Simulation summary

| Crystal | Space group | System | Method | Lowest optical phonon at the zone centre (negative if imaginary) [cm⁻¹] |
|---|---|---|---|---|
| PPbSr | P4/nmm | at 4.5 GPa | DFT-PBEsol | 39.40 |
| CNNb₂Ta₂ | P3m1 | biaxial ε∥ = -2%, (0001) plane | DFT-r2SCAN | 75.19 |
| MoPdZr₂ | Fm-3m | - | DFT (LDA) | 161.9 |
| MoN₄V₃ | P-6m2 | - | DFT-HSE06 | 268.1 |